Calculated properties

## Mg5CuIn (P4/mmm)
HSE06 hybrid DFT results
E_form: -0.08 eV per atom

## Cd2OSe (P4/nmm), on the lattice of Ca2OSe
DFT-LDA results
electronic density of states near the Fermi level (within about 0.2 eV): 0.180 states/eV per atom

## Li14P2N6O3 (P-3), +2.4% biaxial strain in the (0001) plane, other dimensions held
r2SCAN meta-GGA results
calculated band gap E_g: 4.19 eV

## BaSnV2O8 (P-3m1), on the lattice of BaTiV2O8
CHGNet 0.3.0 (machine-learned potential) results
single-crystal elastic constant C11: 96.57 GPa
single-crystal elastic constant C12: 60.49 GPa
single-crystal elastic constant C13: 35.35 GPa
single-crystal elastic constant C33: 73.37 GPa
single-crystal elastic constant C44: 0.53 GPa

## Ti5CoZn4 (P4/mmm)
r²SCAN+rVV10 results
E_form: -0.23 eV per atom

## Ga3Ag2Sr (No. 191)
MS0 results
electronic density of states near the Fermi level (within about 0.2 eV): 0.276 states/eV per atom

## Pd6YSb (No. 123), uniaxial strain ε = -2.4% along [001]
r2SCAN meta-GGA results
cell length a: 5.766 angstrom
unit-cell parameter c: 3.999 angstrom
density: 10.61 g/cm3
avg. NN distance r_NN: 2.845 angstrom
shortest Y nearest-neighbour distance: 2.876 angstrom
longest Y–neighbour distance in the first coordination sphere: 2.883 angstrom

## Mo5Ta2 (No. 12)
HSE06 hybrid DFT results
electronic density of states near the Fermi level (within about 0.2 eV): 0.389 states/eV per atom
polycrystalline shear modulus in the Voigt-Reuss-Hill approximation: 119.3 GPa
Young's modulus E in the Hill approximation: 311.4 GPa
Hill-averaged Poisson ratio: 0.305
polycrystalline longitudinal sound velocity: 5.850 km/s
v_t (polycrystal): 3.096 km/s

## Sc4RhCo2Ag (R-3m)
PET-OMat-S (machine-learned potential) results
E_form: -0.46 eV per atom

## PdCu2Al3 (P4/mmm), -1.6% biaxial strain in the (001) plane
MACE-MPA-0 (machine-learned potential) results
volume: 13.5 Å³ per atom

## InGa4As4Sb (Cm)
SevenNet-l3i5 (machine-learned potential) results
volume: 26.0 Å³ per atom

## ZrSi4C5 (No. 156)
r2SCAN meta-GGA results
remark: doubtful: the cell is unstable against strain in DFT
single-crystal elastic constant C11: 364.1 GPa
single-crystal elastic constant C12: 147.2 GPa
single-crystal elastic constant C13: 68.14 GPa
single-crystal elastic constant C33: 494.5 GPa
single-crystal elastic constant C44: -933.5 GPa